First-principles data

the aqueous reaction H2O2 + Si(OH)3(OSiF2(OH)) → SiF2(OH)(OOH) + Si(OH)4, undissociated molecules at 1 mol/L in pure water, no explicit solvent by ωB97M-V/C-PCM//B3LYP-D4 (remark: checked against only a few measurements) → ΔG_rxn at 25 °C 32.8 kJ mol⁻¹
the aqueous reaction H2O + Ge(GeH3)3(OGeH3) → GeH4 + Ge(OH)(GeH3)2(OGeH3), undissociated molecules at 1 mol/L in pure water, no explicit solvent by r2SCAN-D4/SMD//B3LYP-D4 (remark: checked against only a few measurements) → ΔG_rxn at 25 °C -11.6 kJ mol⁻¹
aqueous reaction H3PO4 + Y(OH)2(OHf(OH)3)(H2O) → P(O)(OH)2(OHf(OH)3) + Y(OH)3(H2O), 1 M undissociated species in pure water, implicit solvent only by ωB97M-V/SMD//B3LYP-D4 (remark: checked against only a few measurements) → ΔG_rxn at 25 °C -14.9 kJ mol⁻¹, change in electronic energy on reaction -3.9 kJ mol⁻¹
reaction SiF3(Si(GeH3)3) + H2O → SiF3(OH) + SiH(GeH3)3 in aqueous solution, 1 M undissociated species in pure water, implicit solvent only by ωB97M-V/C-PCM//B3LYP-D4 (remark: checked against only a few measurements) → ΔG_rxn at 25 °C -112.1 kJ mol⁻¹
reaction H2O + [Si(OH)3(SiH2BH3)]⁻ → Si(OH)4 + [SiH3(BH3)]⁻ in aqueous solution, 1 M undissociated species in pure water, implicit solvent only by LC-ωPBE-D3(BJ)/SMD//B3LYP-D4 (remark: checked against only a few measurements) → ΔG_rxn at 25 °C -113.5 kJ mol⁻¹
solution-phase reaction SiF3(SiH2CH3) + H2O2 → SiF3(OSiH2CH3) + H2O (solvent: water), 1 M undissociated species in pure water, implicit solvent only by DLPNO-CCSD(T)/CBS//B3LYP-D4 plus ωB97M-V/SMD solvation (remark: checked against only a few measurements) → ΔG_rxn at 25 °C -559.4 kJ mol⁻¹
the aqueous reaction H3PO4 + GeF2(OH)(OSiH3) → P(O)(OH)2(OGeF2(OH)) + SiH3(OH), undissociated molecules at 1 mol/L in pure water, no explicit solvent by PBE0-D3(BJ)/SMD//B3LYP-D4 (remark: checked against only a few measurements) → ΔG_rxn at 25 °C 15.1 kJ mol⁻¹
the aqueous reaction NH2OH + SiH(OH)2(GeH3) → SiH(OH)2(ONH2) + GeH4, undissociated molecules at 1 mol/L in pure water, no explicit solvent by DLPNO-CCSD(T)/CBS//B3LYP-D4 plus ωB97M-V/SMD solvation (remark: checked against only a few measurements) → ΔG_rxn at 25 °C -97.8 kJ mol⁻¹
the aqueous reaction HOCl + SiH2(OH)(SbH2) → HCl + SiH2(OH)(OSbH2), undissociated molecules at 1 mol/L in pure water, no explicit solvent by ωB97M-V/SMD//B3LYP-D4 (remark: checked against only a few measurements) → ΔG_rxn at 25 °C -339.5 kJ mol⁻¹, change in electronic energy on reaction -344.2 kJ mol⁻¹
aqueous HF + SiF3(Si(GeH3)2(SiH3)) reaction that gives SiF4 + SiH(GeH3)2(SiH3), 1 M undissociated species in pure water, implicit solvent only by r2SCAN-D4/SMD//B3LYP-D4 (remark: checked against only a few measurements; the continuum hydrates HF too weakly) → ΔG_rxn at 25 °C -117.4 kJ mol⁻¹
aqueous process yielding Si(OH)2(CH2OH)(OP(O)(OH)2) + SiH3(OH) from H3PO4 + Si(OH)2(CH2OH)(OSiH3), 1 M undissociated species in pure water, implicit solvent only by LC-ωPBE-D3(BJ)/SMD//B3LYP-D4 (remark: checked against only a few measurements) → ΔG_rxn at 25 °C -1.9 kJ mol⁻¹
solution-phase reaction HF + GeH(OH)(SiH3)2 → H2O + GeHF(SiH3)2 (solvent: water), 1 M undissociated species in pure water, implicit solvent only by r2SCAN-D4/SMD//B3LYP-D4 (remark: checked against only a few measurements; the continuum hydrates HF too weakly) → ΔG_rxn at 25 °C -31.7 kJ mol⁻¹
aqueous reaction C6H16Si4 (SMILES C1[SiH]2C[SiH]3C[SiH]1C[SiH](C2)C3) + H2O → C6H18OSi4 (SMILES C[SiH]1C[SiH]2C[SiH](O)C[SiH](C1)C2), 1 M undissociated species in pure water, implicit solvent only by LC-ωPBE-D3(BJ)/SMD//B3LYP-D4 (remark: checked against only a few measurements) → ΔG_rxn at 25 °C -47.1 kJ mol⁻¹
solution-phase reaction NH2OH + GeH(OH)(SiH3)2 → GeH(OH)(ONH2)(SiH3) + SiH4 (solvent: water), 1 M undissociated species in pure water, implicit solvent only by DLPNO-CCSD(T)/CBS//B3LYP-D4 plus ωB97M-V/SMD solvation (remark: checked against only a few measurements) → ΔG_rxn at 25 °C -21.2 kJ mol⁻¹
aqueous-phase reaction between Si(NH2)3(OSiF3) and H3PO4 giving SiF3(OP(O)(OH)2) and Si(OH)(NH2)3, 1 M undissociated species in pure water, implicit solvent only by PBE0-D3(BJ)/SMD//B3LYP-D4 (remark: checked against only a few measurements) → ΔG_rxn at 25 °C 34.6 kJ mol⁻¹
aqueous reaction H3PO4 + Ga(OH)2(NHGaCl2(H2O))(H2O) → P(O)(OH)2(OGaCl2(H2O)) + Ga(OH)2(NH2)(H2O), 1 M undissociated species in pure water, implicit solvent only by PBE0-D3(BJ)/SMD//B3LYP-D4 (remark: checked against only a few measurements) → ΔG_rxn at 25 °C -27.1 kJ mol⁻¹
reaction producing ScCl2(OOH)(H2O) plus Sc(OH)2(NH2)(H2O) from Sc(OH)2(NHScCl2(H2O))(H2O) and H2O2 in aqueous medium, 1 M undissociated species in pure water, implicit solvent only by LC-ωPBE-D3(BJ)/SMD//B3LYP-D4 (remark: checked against only a few measurements) → ΔG_rxn at 25 °C -53.2 kJ mol⁻¹
aqueous conversion of H3PO4 + Ti(OH)3(OTiF2(OH)) into TiF2(OH)(OP(O)(OH)2) + Ti(OH)4, 1 M undissociated species in pure water, implicit solvent only by LC-ωPBE-D3(BJ)/SMD//B3LYP-D4 (remark: checked against only a few measurements) → ΔG_rxn at 25 °C 9.7 kJ mol⁻¹
reaction producing GaCl2(OH)(H2O) plus Ga(OH)3(H2O) from Ga(OH)2(OGaCl2(H2O))(H2O) and H2O in aqueous medium, 1 M undissociated species in pure water, implicit solvent only by r2SCAN-D4/SMD//B3LYP-D4 (remark: checked against only a few measurements) → ΔG_rxn at 25 °C 43.2 kJ mol⁻¹
aqueous HF + SiF3(Ge(SiH3)3) reaction that gives SiF4 + GeH(SiH3)3, 1 M undissociated species in pure water, implicit solvent only by PBE0-D3(BJ)/SMD//B3LYP-D4 (remark: checked against only a few measurements; the continuum hydrates HF too weakly) → ΔG_rxn at 25 °C -90.8 kJ mol⁻¹
the aqueous reaction Si(OH)2(CH3)2 + HF → CH4 + SiF(OH)2(CH3), undissociated molecules at 1 mol/L in pure water, no explicit solvent by ωB97M-V/SMD//B3LYP-D4 (remark: checked against only a few measurements; the continuum hydrates HF too weakly) → ΔG_rxn at 25 °C -144.6 kJ mol⁻¹, change in electronic energy on reaction -142.4 kJ mol⁻¹
the aqueous reaction HOCl + GeH(OH)2(GeH3) → HCl + GeH(OH)2(OGeH3), undissociated molecules at 1 mol/L in pure water, no explicit solvent by ωB97M-V/SMD//B3LYP-D4 (remark: checked against only a few measurements) → ΔG_rxn at 25 °C -289.0 kJ mol⁻¹, change in electronic energy on reaction -292.7 kJ mol⁻¹
solution-phase reaction S(O)2(OH)(OOH) + GeH2(SiH3)2 → H2SO4 + GeH(OH)(SiH3)2 (solvent: water), 1 M undissociated species in pure water, implicit solvent only by r2SCAN-D4/SMD//B3LYP-D4 (remark: checked against only a few measurements) → ΔG_rxn at 25 °C -357.2 kJ mol⁻¹
the aqueous reaction H2O2 + Sc(OH)2(OScCl2(H2O))(H2O) → ScCl2(OOH)(H2O) + Sc(OH)3(H2O), undissociated molecules at 1 mol/L in pure water, no explicit solvent by ωB97M-V/C-PCM//B3LYP-D4 (remark: checked against only a few measurements) → ΔG_rxn at 25 °C 23.9 kJ mol⁻¹
solution-phase reaction HF + SiF3(SiH2F) → SiH3F + SiF4 (solvent: water), 1 M undissociated species in pure water, implicit solvent only by ωB97M-V/SMD//B3LYP-D4 (remark: checked against only a few measurements; the continuum hydrates HF too weakly) → ΔG_rxn at 25 °C -148.4 kJ mol⁻¹, change in electronic energy on reaction -142.3 kJ mol⁻¹
solution-phase reaction CH3C(O)OOH + SiH3(CH3) → CH3COOH + SiH2(OH)(CH3) (solvent: water), 1 M undissociated species in pure water, implicit solvent only by LC-ωPBE-D3(BJ)/SMD//B3LYP-D4 (remark: checked against only a few measurements) → ΔG_rxn at 25 °C -427.9 kJ mol⁻¹
aqueous H2O + Si(OH)3(Si(GeH3)(SiH3)2) reaction that gives Si(OH)4 + SiH(GeH3)(SiH3)2, 1 M undissociated species in pure water, implicit solvent only by LC-ωPBE-D3(BJ)/SMD//B3LYP-D4 (remark: checked against only a few measurements) → ΔG_rxn at 25 °C -99.5 kJ mol⁻¹
aqueous reaction H2O2 + Si(OH)3(Si(OH)3) → H2O + Si(OH)3(OSi(OH)3), 1 M undissociated species in pure water, implicit solvent only by ωB97M-V/SMD//B3LYP-D4 (remark: checked against only a few measurements) → ΔG_rxn at 25 °C -589.3 kJ mol⁻¹, change in electronic energy on reaction -610.1 kJ mol⁻¹
the aqueous reaction Br2 + Cd(OH)(SH)(H2O)2 → SHBr + CdBr(OH)(H2O)2, undissociated molecules at 1 mol/L in pure water, no explicit solvent by DLPNO-CCSD(T)/CBS//B3LYP-D4 plus ωB97M-V/SMD solvation (remark: checked against only a few measurements) → ΔG_rxn at 25 °C -91.4 kJ mol⁻¹
the aqueous reaction H2O + Zr(OH)3(OSiF3) → SiF3(OH) + Zr(OH)4, undissociated molecules at 1 mol/L in pure water, no explicit solvent by PBE0-D3(BJ)/SMD//B3LYP-D4 (remark: checked against only a few measurements) → ΔG_rxn at 25 °C 25.8 kJ mol⁻¹
aqueous reaction HOOCCOOH + Ti(OH)3(OTi(OH)3) → Ti(OH)3(OC(O)(C(O)(OH))) + Ti(OH)4, 1 M undissociated species in pure water, implicit solvent only by r2SCAN-D4/SMD//B3LYP-D4 (remark: checked against only a few measurements) → ΔG_rxn at 25 °C 10.8 kJ mol⁻¹
the aqueous reaction CH3C(O)OOH + GeF2(OH)(SiH3) → CH3COOH + GeF2(OH)(OSiH3), undissociated molecules at 1 mol/L in pure water, no explicit solvent by LC-ωPBE-D3(BJ)/SMD//B3LYP-D4 (remark: checked against only a few measurements) → ΔG_rxn at 25 °C -418.0 kJ mol⁻¹